Simulation summary

With r2SCAN+rVV10, we obtain for a surface F atom (bonded to Al, and to Al of the adsorbate; 0.1 Å below the adsorbate-free surface's top heavy atom) beside intact adsorbed AlMe3 on AlN(0001) surface with three F atoms per four surface Al atoms (coverage 1.00 per nm²) (remark: the slab has an unscreened polarization field; a bond of the surface opens) a bond length F-Al of 1.76 Å and a bond length F-Al (to the adsorbate) of 1.79 Å.